Computed values

Formula, Space group, Case, Method, Remark, Result
V3Mn2Ni, P4/mmm, -, r²SCAN + SOC, -, Mn orbital magnetic moment (spin quantization axis along c) 0.011 μB; Ni orbital magnetic moment (spin quantization axis along c) 0.017 μB; Mn orbital moment for magnetization along the a axis 0.011 μB
FeAs4, C2/m, -, HSE06 + SOC, -, ni at 300 K 2.3e+13 cm⁻³
double perovskite calcium magnesium tungstate, -, "oxygen monovacancy (V_O), site 4e at 0.26 0.72 0.45", HSE06, further charges may be stable, (+/0) donor level below the conduction band 0.68 eV
Bi3SeS3, P21/m, mobile electrons, HSE06 + SOC, -, thermoelectric power at 600 K and a carrier density of 1e+19 cm⁻³ -5 μV K⁻¹; thermoelectric power at 600 K and a carrier density of 1e+21 cm⁻³ 0 μV K⁻¹
C7H2Ag2O6, C2/c, -, r²SCAN + SOC, -, undoped σ/τ along the least conducting axis at 900 K 3.3e-05 ×10¹⁸ per Ω m s
Rb2PaSnSe4, P2/m, -, r²SCAN+rVV10, -, "unsigned on-site spin magnetic moment (Pa, w/ SOC) 0.90 μB"
VRh4Ga3, P4/mmm, -, r2SCAN, -, Weiss constant θ -9.8 K
NiRh4ZnGa2, P4/mmm, -, r²SCAN + SOC, -, magnetic anisotropy constant K -0.12 MJ/m³; magnetocrystalline anisotropy (MCA) -0.080 meV per magnetic atom
InAlN2, Pmc21, nitrogen self-interstitial (N_i), r²SCAN with HSE06 band edges, further charges may be stable, (3+/2+) triple donor level above the valence band 0.02 eV; (3+/2+) triple donor level below the conduction band 2.48 eV; (2+/+) double donor level above the valence band 0.58 eV
Sr2MgH6, P-3m1, "interstitial Mg, in equilibrium with the phases into which the crystal would decompose", r²SCAN with HSE06 band edges, further charges may be stable, formation energy ΔEf with the Fermi level at the center of the bandgap -0.35 eV
Cu3SiO4, I-42m, -, r2SCAN, -, wavelength at the reflectance minimum 740 nm; reflectivity at the dip wavelength 6 %
Hf2AuGa2, P4/mbm, -, r2SCAN, -, E above hull 13 meV per atom
Sc3IrO, R-3c, -, r2SCAN, -, electric field gradient (EFG) Vzz at iridium nuclei -30.9 ×10²¹ V/m²; η of the EFG at Ir 0.00
AuAsO4, C2/c, interstitial O, r²SCAN with HSE06 band edges, -, number of unpaired electrons per defect of charge +2 2
Er2Pt, Pnma, -, r2SCAN, -, electric field gradient (EFG) Vzz at platinum nuclei 16.0 ×10²¹ V/m²; η of the EFG at Pt 0.50
TiV2Pt, P42/mmc, -, r2SCAN, -, η of the EFG at V 0.43
Hf5Ge3–InAlP2(001) interface, -, -, r²SCAN with HSE06 band edges, this method failed its lab check, Schottky barrier height for electrons 1.21 eV; Schottky barrier height for holes 1.02 eV
ZnIn2GeN4, I-42m, -, r2SCAN, -, polaron-renormalised hole mass 1.3 mₑ
SrCa2Cu, P4/mmm, -, r2SCAN, -, "bare plasma frequency ωpl 2.87 eV; RMS Fermi velocity 4.88 ×10⁵ m/s; figure of merit ρ0λ 32.3 ×10⁻¹⁶ Ω m²; ħω_p,min 1.93 eV; highest plasma frequency ωp in any direction 3.23 eV; figure of merit ρλ along the optimal transport axis 26.5 ×10⁻¹⁶ Ω m²"
Y2PtAg, Pmc21, -, r2SCAN, -, electric field gradient (EFG) Vzz at platinum nuclei -18.7 ×10²¹ V/m²; η of the EFG at Pt 0.63
magnesium sulfide, R3m, -, r2SCAN, signs depend on the cell's orientation, SHG tensor component d31 0.75 pm/V; SHG tensor component d33 -0.70 pm/V; SHG tensor component d22 0.64 pm/V
Li3Zn2SbO6, C2/m, "tungsten-for-antimony substitution (W_Sb), in the growth that favours it most", r²SCAN with HSE06 band edges, -, "E_f(q = +1, EF = E_VBM) -1.60 eV; E_f(q = 0, EF = E_VBM) 2.04 eV; E_f(q = -1, EF = E_VBM) 6.35 eV"
BaIrIn5, P4/mmm, 193Ir Mössbauer spectroscopy, r2SCAN, -, Ir quadrupole splitting -0.25 mm/s; electric field gradient (EFG) Vzz at iridium nuclei -1.59 ×10²¹ V/m²; η of the EFG at Ir 0.00
sodium zinc phosphate, P21/c, at 300 K, r2SCAN, -, phonon frequency below which 90% of the heat is carried 117 cm^-1